* TiMoN2 (space group P-3m1), (10-10) surface, 7.3 Å film: DFT-LDA surface energy σ 2.52 J m⁻²